When PdSe2O5 [C2/c] is calculated with rVV10, the ΔEf is -0.7 eV atom⁻¹.
We ran r2SCAN+D4 on Mg3CdO4 [Pm-3m] (remark: doubtful: it includes the strain energy of another functional's geometry) and found that its ΔEf is -2.5 eV atom⁻¹.
When SnSi3O8 [P2] is calculated with PBE+D3, the ΔEf is -2.3 eV atom⁻¹.
When hexagonal CuSe [#194] is calculated with LDA (remark: doubtful: it includes the strain energy of another functional's geometry), the ΔEf is -0.1 eV atom⁻¹. Measurements on CuSe (α, P63/mmc) find a formation enthalpy of -39.5 kJ/mol, or -0.205 eV/atom (298.15 K, direct synthesis calorimetry).